DFT results

PBEsol gives the (100) surface plane of SrPdAuSn2 (P4/nmm) (film thickness 9.3 Å) a density of states within about 0.2 eV of the Fermi level of 0.541 states/eV per atom. BEEF-vdW gives the (10-11) surface of Pt2AuSn4 (R-3m) (11.3 Å film) a density of states within about 0.2 eV of the Fermi level of 0.325 states/eV per atom. LDA gives the (110) surface plane of TaFe (Pm-3m) (film thickness 10.7 Å) a density of states within about 0.2 eV of the Fermi level of 0.848 states/eV per atom, a spin polarisation near the Fermi level of 34.90 %, a largest spin moment on one atom of 0.691 μB, a magnetocrystalline anisotropy (positive for an easy axis) of 0.017 meV/atom, a magnetocrystalline anisotropy per area of the film (positive for an easy axis) of 0.220 mJ/m² and an orbital moment of the most magnetic element of 0.019 μB. r²SCAN gives the (100) surface plane of Mg5In2Ga (I4/mmm) (film thickness 4.5 Å) a density of states within about 0.2 eV of the Fermi level of 0.380 states/eV per atom. PBEsol predicts that the (100) surface plane of YTi2Ir2 (I4/mmm) (film thickness 8.4 Å) has a density of states within about 0.2 eV of the Fermi level of 1.282 states/eV per atom. r²SCAN gives the (100) surface plane of TaNbPd (P4/nmm) (film thickness 8.2 Å) a density of states within about 0.2 eV of the Fermi level of 0.870 states/eV per atom. HISS predicts that LaRhIn2 (Cmcm) has a density of states within about 0.2 eV of the Fermi level of 0.321 states/eV per atom. HSE06 gives the (001) surface of PtCu5Zn6 (Immm) (11.5 Å film) a density of states within about 0.2 eV of the Fermi level of 0.296 states/eV per atom. r²SCAN gives LaYPS (R3m) a density of states within about 0.2 eV of the Fermi level of 0.335 states/eV per atom and a mean Fermi velocity of 7.069 10⁵ m/s. PBEsol gives the (100) surface of Pt7Sn3 (C2/m) (22.8 Å film) a density of states within about 0.2 eV of the Fermi level of 0.286 states/eV per atom. vdW-DF-cx predicts that the (001) surface of PdCu2 (I4/mmm) (8.9 Å film) has a density of states within about 0.2 eV of the Fermi level of 0.319 states/eV per atom. HSE06 predicts that the (110) surface of NbNiCuAl (F-43m) (10.6 Å film) has a density of states within about 0.2 eV of the Fermi level of 0.264 states/eV per atom. r²SCAN gives Co2Pt3 (I4/mmm) a density of states within about 0.2 eV of the Fermi level of 0.742 states/eV per atom, a spin polarisation near the Fermi level of -57.92 % and a largest spin moment on one atom of 2.171 μB. r²SCAN+SOC predicts that the (10-10) surface plane of Sc6RhAs2 (P-62m) (film thickness 12.7 Å) has a density of states within about 0.2 eV of the Fermi level of 1.018 states/eV per atom. PBEsol gives Ta8Ir (I4/mmm) a density of states within about 0.2 eV of the Fermi level of 0.859 states/eV per atom. PBEsol predicts that PuAl4 (Imma) (remark: not the ground state) has a density of states within about 0.2 eV of the Fermi level of 1.466 states/eV per atom, a spin polarisation near the Fermi level of 72.59 % and a largest spin moment on one atom of 4.819 μB. HSE06 predicts that half-Heusler ZrNiBi has a density of states within about 0.2 eV of the Fermi level of 0.469 states/eV per atom and a mean Fermi velocity of 6.156 10⁵ m/s. r²SCAN+SOC predicts that MgY3Ir3Zn2 (Amm2) has a density of states within about 0.2 eV of the Fermi level of 0.481 states/eV per atom. r²SCAN gives Sc2RhPd (P4/mmm) a density of states within about 0.2 eV of the Fermi level of 0.504 states/eV per atom and a mean Fermi velocity of 5.724 10⁵ m/s. TM predicts that the (110) surface plane of PdAgZn2 (Fm-3m) (film thickness 4.3 Å) (remark: doubtful) has a density of states within about 0.2 eV of the Fermi level of 0.310 states/eV per atom. PBEsol gives the (11-20) surface plane of Y3Se2 (R-3c) (film thickness 13.7 Å) a density of states within about 0.2 eV of the Fermi level of 0.848 states/eV per atom. rMS-RPBEl predicts that the (001) surface plane of Y5AuTe4 (I4/m) (film thickness 9.1 Å) has a density of states within about 0.2 eV of the Fermi level of 0.624 states/eV per atom. PBEsol gives a (100) film of Ta3WMo2 (~9 Å thick, indexed on the ordered crystal's axes, outermost Mo replaced by Ru) (remark: doubtful) a density of states within about 0.2 eV of the Fermi level of 0.789 states/eV per atom. HSEsol predicts that the (11-20) surface plane of ScHf3C2S2 (P3m1) (film thickness 8.4 Å) has a density of states within about 0.2 eV of the Fermi level of 0.311 states/eV per atom. LDA predicts that a sheet of VTe2 (R3m) (4-layer stack) has a density of states within about 0.2 eV of the Fermi level of 0.749 states/eV per atom, a spin polarisation near the Fermi level of -9.47 % and a largest spin moment on one atom of 0.655 μB. optB88-vdW predicts that the (10-10) surface plane of SrPd2Al (R-3m) (film thickness 10.0 Å) (remark: doubtful) has a density of states within about 0.2 eV of the Fermi level of 0.498 states/eV per atom. HSE06 gives the (100) surface plane of Ru2CoAl3 (P4/nmm) (film thickness 10.4 Å) a density of states within about 0.2 eV of the Fermi level of 0.360 states/eV per atom. HSE06 predicts that the (110) surface of Sr2PdNiAs4 (Amm2) (7.8 Å film) has a density of states within about 0.2 eV of the Fermi level of 0.351 states/eV per atom. HISS+SOC gives CaYAuSn (F-43m) a density of states within about 0.2 eV of the Fermi level of 0.280 states/eV per atom and a mean Fermi velocity of 5.296 10⁵ m/s. PBEsol gives the (110) surface plane of MgRuCoSi (F-43m) (film thickness 10.3 Å) a density of states within about 0.2 eV of the Fermi level of 0.899 states/eV per atom. HSE06 predicts that a (100) film of SrPdZnSn2 (~9 Å thick, indexed on the ordered crystal's axes, outermost Pd replaced by Au) has a density of states within about 0.2 eV of the Fermi level of 0.395 states/eV per atom. PBEsol predicts that the (100) surface plane of Ti2VGe2 (P4/mbm) (film thickness 6.5 Å) has a density of states within about 0.2 eV of the Fermi level of 0.929 states/eV per atom, a spin polarisation near the Fermi level of -11.21 % and a largest spin moment on one atom of 1.232 μB.